| crystal | symmetry | system | functional | average surface energy of the two slab faces [J m-2] | mean surface stress (fxx + fyy)/2 (tension positive) [N/m] |
|---|---|---|---|---|---|
| Cs2Al2As2O7(011) surface | Imm2 | top layer half a plane of O, then Cs | r²SCAN | 0.86 | 0.2 |